According to r2SCAN meta-GGA, a Ga atom (neighbours O at 1.81, 1.87 and 1.92 Å; H at 1.62 Å; nearest metal Zn at 2.68 Å; 1.62 Å from the defect) at an O vacancy holding one H (charge -1; as H on metal; the missing O was bonded to 1 In, 1 Ga and 2 Zn; nearest metals Zn at 1.7 Å, Zn at 1.8 Å, Ga at 1.8 Å, In at 2.6 Å and Zn at 3.3 Å) in amorphous InGaZnO4 cooled from the melt at 270 K/ps (remark: not checked against measurements; a learned potential made the glass; it may ionize in a larger cell; metals trap two of the electrons, and in HSE06 such forms are almost never as stable as charge +1; without the cell's charged background, about 0.2 eV higher per unit of positive charge; with the core hole its sign may differ) has an initial-state Ga 1s binding-energy shift (relative to its element's mean in the defect-free film) of 0.31 eV and an initial-state Ga 1s binding-energy shift (relative to the same atom without the defect) of -0.02 eV.